Ge2Ho2O7 in No. 227 by r²SCAN -> bulk modulus K 223 GPa
MnO9Sr3Ti2 in No. 164 by r2SCAN+U -> bulk modulus K 188 GPa
BeMgSe2 in No. 33 by r²SCAN -> bulk modulus K 62 GPa
O3SnZr in No. 148 by r2SCAN+rVV10 -> bulk modulus K 40 GPa
CaO6Ti2Zn in No. 146 by r²SCAN -> bulk modulus K 162 GPa
Al11La in No. 141 by r²SCAN -> bulk modulus K 81 GPa
Cu2In3La3 in No. 63 by r2SCAN+rVV10 -> bulk modulus K 58 GPa
NbNiO6Sr2 in No. 87 by r²SCAN -> bulk modulus K 166 GPa
La3NiPt in No. 11 by r²SCAN -> bulk modulus K 42 GPa
CdMg2Te3 in No. 9 by r²SCAN -> bulk modulus K 39 GPa
In2LaPd2 in No. 11 by r²SCAN -> bulk modulus K 90 GPa
As4BeSn2Zn in No. 82 by r2SCAN+rVV10 -> bulk modulus K 67 GPa
Co5Fe6Mn in No. 65 by r²SCAN -> bulk modulus K 181 GPa
TaAl2 in Pnma by r²SCAN -> bulk modulus K 150 GPa
Pt8Al in I4/mmm by r²SCAN -> bulk modulus K 262 GPa
AgF5Zn2 in No. 63 by r2SCAN+rVV10 -> bulk modulus K 74 GPa
Ag4Mg3 in No. 148 by r²SCAN -> bulk modulus K 75 GPa
CoAl6 in C2/c by r²SCAN -> bulk modulus K 113 GPa
Nb8Mn in I4/mmm by r²SCAN -> bulk modulus K 151 GPa
KGaGe in P63/mmc by r²SCAN -> bulk modulus K 34 GPa
Bi2Ho6Ni in No. 189 by r²SCAN -> bulk modulus K 63 GPa
M'-GdO4Ta by r2SCAN+rVV10 -> bulk modulus K 165 GPa
Li5S4Y in No. 71 by r²SCAN -> bulk modulus K 43 GPa
N3Y2Zr2 in No. 12 by r²SCAN -> bulk modulus K 158 GPa